Computed values

Compound	Symmetry	System	Method	Remark	Result
CuRuP	#216	-	r2SCAN meta-GGA	-	mean density of states in a window of roughly ±0.2 eV centred on E$_F$ 0.475 states/eV per atom; Fermi velocity averaged over the Fermi surface 6.381 10⁵ m/s; Drude plasma energy ħω_p averaged over directions 6.672 eV; orientation-averaged ρλ product 8.127 10⁻¹⁶ Ω m²
TaLuS$_4$	#13	-	DFT (PBEsol)	without LO-TO splitting	top zone-centre optical mode 431 1/cm
Al$_2$CuIr	#67	-	MS0	-	mean density of states in a window of roughly ±0.2 eV centred on E$_F$ 0.080 states/eV per atom
Zn$_4$CdSeTe$_4$	#160	-1.2% biaxial strain parallel to (10$\bar{1}$0)	r2SCAN+D4	-	E(ε) − E(0) 2.378 meV per atom; direction-averaged in-plane stress σ$_{ip}$ (positive for tension) -1.128 GPa
MnRhPtZn	F-43m	-	HSE06 hybrid DFT	-	mean density of states in a window of roughly ±0.2 eV centred on E$_F$ 0.218 states/eV per atom; degree of spin polarisation around E$_F$ -26.76 %; Voigt–Reuss–Hill shear modulus 80.29 GPa; Young's modulus E in the Hill approximation 208.4 GPa; C$_{11}$ 242.4 GPa; C$_{12}$ 136.8 GPa
ScAgCs$_2$Cl$_6$	#225	-	GLLB-SC	-	theoretical energy band gap 5.8 eV
Fr2NaAlF6	Fm-3m	-	HSE06 hybrid DFT	-	theoretical minimum vertical band gap 8.254 eV
Cu$_4$TiMg	#216	in the MgHfCu$_4$ lattice	PET-MAD-S 1.6 (machine-learned potential)	-	minimum optical phonon frequency ω$_{min}$ at the Γ point (imaginary modes negative) 97.49 1/cm